Calculated properties

With MACE-MPA-0 (machine-learned potential), we obtain for Mg5STe4 (space group R3m) an elastic tensor component C44 of 10.84 GPa, a ν_VRH of 0.352, a vL (polycrystal) of 4.146 km/s, a transverse wave speed cT in a polycrystalline solid of 1.983 km/s and a Debye temperature derived from elastic moduli of 209.2 K.
Calculations on Ga3As2Sb (space group I-4m2) with DFT-PBEsol yield an elastic tensor component C44 of 45.79 GPa, a ν_VRH of 0.257, a hardness (Vickers, empirical estimate) of 5.510 GPa, a vL (polycrystal) of 4.563 km/s, a transverse wave speed cT in a polycrystalline solid of 2.608 km/s and a Debye temperature derived from elastic moduli of 295.9 K.
Calculations on Al2PAs (space group R3m) with SevenNet-l3i5 (machine-learned potential) yield an elastic tensor component C44 of 31.18 GPa, a ν_VRH of 0.296, a hardness (Vickers, empirical estimate) of 5.459 GPa, a vL (polycrystal) of 6.434 km/s, a transverse wave speed cT in a polycrystalline solid of 3.465 km/s and a Debye temperature derived from elastic moduli of 410.8 K.
Calculations on NaSc2FeO6 (space group R-3) with SevenNet-l3i5 (machine-learned potential) yield an elastic tensor component C44 of 24.85 GPa, a ν_VRH of 0.278, a vL (polycrystal) of 5.592 km/s, a transverse wave speed cT in a polycrystalline solid of 3.102 km/s and a Debye temperature derived from elastic moduli of 446.0 K.
With PET-MAD-S 1.6 (machine-learned potential), we obtain for Li6SnWS8 (space group P-42m) an elastic tensor component C44 of 1.28 GPa.
Calculations on W (space group Im-3m) with DFT (LDA) yield an elastic tensor component C44 of 152.2 GPa. Experimentally, it has a C44 of 151.5 GPa (single crystal).
Calculations on MgCdSn2O6 (space group R3) with SevenNet-l3i5 (machine-learned potential) yield an elastic tensor component C44 of 42.87 GPa, a ν_VRH of 0.317, a vL (polycrystal) of 5.752 km/s, a transverse wave speed cT in a polycrystalline solid of 2.975 km/s and a Debye temperature derived from elastic moduli of 426.2 K.
Calculations on Hg2AsI (space group R-3m) with PET-MAD-S 1.6 (machine-learned potential) yield an elastic tensor component C44 of 7.31 GPa, a ν_VRH of 0.437, a vL (polycrystal) of 2.359 km/s, a transverse wave speed cT in a polycrystalline solid of 0.791 km/s and a Debye temperature derived from elastic moduli of 88.47 K.
Calculations on CuIO3 (space group P6_3) with MACE-MPA-0 (machine-learned potential) (remark: doubtful: it relaxed to a cell whose proportions differ from the given one's by over 8%) yield an elastic tensor component C44 of 9.10 GPa, a ν_VRH of 0.354, a vL (polycrystal) of 2.753 km/s, a transverse wave speed cT in a polycrystalline solid of 1.308 km/s and a Debye temperature derived from elastic moduli of 174.8 K.
With PET-MAD-S 1.6 (machine-learned potential), we obtain for NbMoN2 (space group P-3m1) an elastic tensor component C44 of 262.8 GPa.
With MACE-MPA-0 (machine-learned potential), we obtain for MgCdZnO3 (space group P3m1) an elastic tensor component C44 of 53.62 GPa, a ν_VRH of 0.323, a vL (polycrystal) of 5.987 km/s, a transverse wave speed cT in a polycrystalline solid of 3.060 km/s and a Debye temperature derived from elastic moduli of 457.7 K.
Calculations on Fe2Co3Ni3 (space group R-3m) with EAM (force field) yield an elastic tensor component C44 of 39.64 GPa.
Calculations on face-centered cubic Cu with vdW-DF-cx yield an elastic tensor component C44 of 87.93 GPa. Experimentally, Cu (Fm-3m) has a C44 of 75 GPa (single crystal, 300 K).
With MACE-MPA-0 (machine-learned potential), we obtain for Ga2Al4PAs5 (space group P3m1) an elastic tensor component C44 of 28.41 GPa, a ν_VRH of 0.311, a hardness (Vickers, empirical estimate) of 5.191 GPa, a vL (polycrystal) of 5.659 km/s, a transverse wave speed cT in a polycrystalline solid of 2.964 km/s and a Debye temperature derived from elastic moduli of 346.6 K.
With PET-MAD-S 1.6 (machine-learned potential), we obtain for TlInNP (space group R3m) an elastic tensor component C44 of 25.53 GPa, a ν_VRH of 0.331, a vL (polycrystal) of 4.139 km/s, a transverse wave speed cT in a polycrystalline solid of 2.082 km/s and a Debye temperature derived from elastic moduli of 251.4 K.
With PET-OMat-S (machine-learned potential), we obtain for Sc6InN7 (space group R-3m) an elastic tensor component C44 of 114.8 GPa, a ν_VRH of 0.221, a vL (polycrystal) of 8.669 km/s, a transverse wave speed cT in a polycrystalline solid of 5.189 km/s and a Debye temperature derived from elastic moduli of 752.1 K.